{"formula": "Ga2Se5", "sg": "C2/m", "xc": "r²SCAN", "density-of-states mass of the electrons [mₑ]": 0.43, "density-of-states mass of the holes [mₑ]": 1.20, "mean hole mass in r2SCAN [mₑ]": 0.77, "electrons' least distance to the next band, among the states near their edge [eV]": 0.30, "electron mass in the lightest direction [mₑ]": 0.14, "electron mass in the heaviest direction [mₑ]": 0.64}
{"formula": "ZnGeO3 ilmenite", "xc": "r2SCAN+rVV10", "density-of-states mass of the electrons [mₑ]": 0.26, "density-of-states mass of the holes [mₑ]": 10.65, "electrons' least distance to the next band, among the states near their edge [eV]": 3.65, "electron mass in the lightest direction [mₑ]": 0.26, "electron mass in the heaviest direction [mₑ]": 0.27, "distance from the electrons' edge to the other spin's [eV]": 0.00}
{"formula": "Cm3TaO7", "sg": "Cmcm", "xc": "r2SCAN+rVV10", "density-of-states mass of the electrons [mₑ]": 5.43, "density-of-states mass of the holes [mₑ]": 25.10, "electrons' least distance to the next band, among the states near their edge [eV]": 0.00, "electron mass in the lightest direction [mₑ]": 1.28, "electron mass in the heaviest direction [mₑ]": 5.71, "distance from the electrons' edge to the other spin's [eV]": 0.00}
{"formula": "LiGaAl2O2N2", "sg": "Pmc2_1", "xc": "a calculation of effective masses (r2SCAN on HSE06's structure, without spin-orbit coupling)", "density-of-states mass of the electrons [mₑ]": 0.35, "density-of-states mass of the holes [mₑ]": 2.34, "mean hole mass [mₑ]": 1.04, "electrons' least distance to the next band, among the states near their edge [eV]": 1.53, "electron mass in the lightest direction [mₑ]": 0.34, "electron mass in the heaviest direction [mₑ]": 0.41}
{"formula": "Tl(SO4)F", "sg": "C2/c", "xc": "r2SCAN+rVV10", "density-of-states mass of the electrons [mₑ]": 0.80, "density-of-states mass of the holes [mₑ]": 2.99, "electrons' least distance to the next band, among the states near their edge [eV]": 1.40, "electron mass in the lightest direction [mₑ]": 0.67, "electron mass in the heaviest direction [mₑ]": 0.93, "distance from the electrons' edge to the other spin's [eV]": 0.00}
{"formula": "ZnBe4S5", "sg": "I-4", "xc": "r²SCAN", "density-of-states mass of the electrons [mₑ]": 0.76, "density-of-states mass of the holes [mₑ]": 2.32, "electrons' least distance to the next band, among the states near their edge [eV]": 1.06, "electron mass in the lightest direction [mₑ]": 0.35, "electron mass in the heaviest direction [mₑ]": 0.44, "distance from the electrons' edge to the other spin's [eV]": 0.00}
{"formula": "Cs3AuI2", "sg": "P4/mmm", "xc": "r2SCAN+rVV10", "density-of-states mass of the electrons [mₑ]": 1.30, "density-of-states mass of the holes [mₑ]": 0.82, "electrons' least distance to the next band, among the states near their edge [eV]": 1.45, "electron mass in the lightest direction [mₑ]": 0.49, "electron mass in the heaviest direction [mₑ]": 2.87, "distance from the electrons' edge to the other spin's [eV]": 0.00}
{"formula": "AgAl3AsPS2", "sg": "Pmc2_1", "xc": "r2SCAN, without spin-orbit coupling, at 300 K", "density-of-states mass of the electrons [mₑ]": 1.20, "density-of-states mass of the holes [mₑ]": 1.78}
{"formula": "Cu3Al7O12", "sg": "P-31m", "xc": "r²SCAN", "density-of-states mass of the electrons [mₑ]": 1.22, "density-of-states mass of the holes [mₑ]": 7.67, "electrons' least distance to the next band, among the states near their edge [eV]": 1.74, "electron mass in the lightest direction [mₑ]": 0.78, "electron mass in the heaviest direction [mₑ]": 1.82, "distance from the electrons' edge to the other spin's [eV]": 0.00}
{"formula": "BeSiN2", "sg": "P4_12_12", "xc": "a calculation of effective masses (r2SCAN on HSE06's structure, without spin-orbit coupling)", "density-of-states mass of the electrons [mₑ]": 0.80, "density-of-states mass of the holes [mₑ]": 1.56, "mean hole mass [mₑ]": 1.47, "electrons' least distance to the next band, among the states near their edge [eV]": 0.13, "electron mass in the lightest direction [mₑ]": 0.45, "electron mass in the heaviest direction [mₑ]": 0.64}
{"formula": "BiAlO3", "sg": "Pmc2_1", "xc": "r²SCAN", "density-of-states mass of the electrons [mₑ]": 0.57, "density-of-states mass of the holes [mₑ]": 0.78, "electrons' least distance to the next band, among the states near their edge [eV]": 0.00, "electron mass in the lightest direction [mₑ]": 0.35, "electron mass in the heaviest direction [mₑ]": 0.37, "distance from the electrons' edge to the other spin's [eV]": 0.00}
{"formula": "CaBi2O4", "sg": "P4_2/mbc", "xc": "r²SCAN", "density-of-states mass of the electrons [mₑ]": 0.93, "density-of-states mass of the holes [mₑ]": 4.10, "electrons' least distance to the next band, among the states near their edge [eV]": 0.08, "electron mass in the lightest direction [mₑ]": 0.84, "electron mass in the heaviest direction [mₑ]": 1.25, "distance from the electrons' edge to the other spin's [eV]": 0.00}
{"formula": "Li2TeO4", "sg": "C2/c", "xc": "r2SCAN+rVV10", "density-of-states mass of the electrons [mₑ]": 0.65, "density-of-states mass of the holes [mₑ]": 7.75, "electrons' least distance to the next band, among the states near their edge [eV]": 1.66, "electron mass in the lightest direction [mₑ]": 0.52, "electron mass in the heaviest direction [mₑ]": 1.03, "distance from the electrons' edge to the other spin's [eV]": 0.00}
{"formula": "InAsO4", "sg": "Pbcn", "xc": "r2SCAN+rVV10", "density-of-states mass of the electrons [mₑ]": 0.24, "density-of-states mass of the holes [mₑ]": 7.84, "electrons' least distance to the next band, among the states near their edge [eV]": 1.98, "electron mass in the lightest direction [mₑ]": 0.24, "electron mass in the heaviest direction [mₑ]": 0.27, "distance from the electrons' edge to the other spin's [eV]": 0.00}
{"formula": "Cd2(OH)2ClF", "sg": "Pmc2_1", "xc": "r2SCAN+rVV10", "density-of-states mass of the electrons [mₑ]": 0.37, "density-of-states mass of the holes [mₑ]": 6.80, "electrons' least distance to the next band, among the states near their edge [eV]": 1.60, "electron mass in the lightest direction [mₑ]": 0.35, "electron mass in the heaviest direction [mₑ]": 0.43, "distance from the electrons' edge to the other spin's [eV]": 0.00}
{"formula": "Ag2MgGeS4", "sg": "I-4", "xc": "r²SCAN", "density-of-states mass of the electrons [mₑ]": 0.23, "density-of-states mass of the holes [mₑ]": 4.65, "electrons' least distance to the next band, among the states near their edge [eV]": 1.33, "electron mass in the lightest direction [mₑ]": 0.24, "electron mass in the heaviest direction [mₑ]": 0.24, "distance from the electrons' edge to the other spin's [eV]": 0.00}
{"formula": "GaVCl3", "sg": "R3c", "xc": "r2SCAN+rVV10", "density-of-states mass of the electrons [mₑ]": 7.48, "density-of-states mass of the holes [mₑ]": 15.98, "electrons' least distance to the next band, among the states near their edge [eV]": 0.00, "electron mass in the lightest direction [mₑ]": 1.48, "electron mass in the heaviest direction [mₑ]": 1.63, "distance from the electrons' edge to the other spin's [eV]": 0.00}
{"formula": "Li2SiSe2S", "sg": "Cmc21", "xc": "r²SCAN", "density-of-states mass of the electrons [mₑ]": 1.53, "density-of-states mass of the holes [mₑ]": 2.02, "electrons' least distance to the next band, among the states near their edge [eV]": 0.22, "electron mass in the lightest direction [mₑ]": 0.52, "electron mass in the heaviest direction [mₑ]": 0.81, "distance from the electrons' edge to the other spin's [eV]": 0.00}
{"formula": "Li2MgGeS4", "sg": "I-4", "xc": "r²SCAN", "density-of-states mass of the electrons [mₑ]": 1.83, "density-of-states mass of the holes [mₑ]": 4.42, "electrons' least distance to the next band, among the states near their edge [eV]": 0.92, "electron mass in the lightest direction [mₑ]": 0.77, "electron mass in the heaviest direction [mₑ]": 4.94, "distance from the electrons' edge to the other spin's [eV]": 0.00}
{"formula": "DyLuCu2O4", "sg": "P-3m1", "xc": "r²SCAN", "density-of-states mass of the electrons [mₑ]": 0.74, "density-of-states mass of the holes [mₑ]": 14.56, "mean hole mass in r2SCAN [mₑ]": 3.57, "electrons' least distance to the next band, among the states near their edge [eV]": 1.03, "electron mass in the lightest direction [mₑ]": 0.51, "electron mass in the heaviest direction [mₑ]": 0.92}
{"formula": "ZnGe4(AsO4)6", "sg": "R-3", "xc": "r2SCAN+rVV10", "density-of-states mass of the electrons [mₑ]": 0.41, "density-of-states mass of the holes [mₑ]": 20.90, "electrons' least distance to the next band, among the states near their edge [eV]": 1.93, "electron mass in the lightest direction [mₑ]": 0.39, "electron mass in the heaviest direction [mₑ]": 0.43, "distance from the electrons' edge to the other spin's [eV]": 0.00}
{"formula": "TlGa3(BO3)4", "sg": "P2/c", "xc": "r2SCAN+rVV10", "density-of-states mass of the electrons [mₑ]": 0.66, "density-of-states mass of the holes [mₑ]": 2.42, "electrons' least distance to the next band, among the states near their edge [eV]": 1.40, "electron mass in the lightest direction [mₑ]": 0.54, "electron mass in the heaviest direction [mₑ]": 1.02, "distance from the electrons' edge to the other spin's [eV]": 0.00}
{"formula": "Mg2C3", "sg": "C2/m", "xc": "r²SCAN", "density-of-states mass of the electrons [mₑ]": 0.53, "density-of-states mass of the holes [mₑ]": 2.23, "electrons' least distance to the next band, among the states near their edge [eV]": 0.49, "electron mass in the lightest direction [mₑ]": 0.17, "electron mass in the heaviest direction [mₑ]": 1.54, "distance from the electrons' edge to the other spin's [eV]": 0.00}
{"formula": "Na2HgF4", "sg": "Fd-3m", "xc": "r2SCAN+rVV10", "density-of-states mass of the electrons [mₑ]": 0.67, "density-of-states mass of the holes [mₑ]": 10.81, "electrons' least distance to the next band, among the states near their edge [eV]": 2.14, "electron mass in the lightest direction [mₑ]": 0.68, "electron mass in the heaviest direction [mₑ]": 0.68, "distance from the electrons' edge to the other spin's [eV]": 0.00}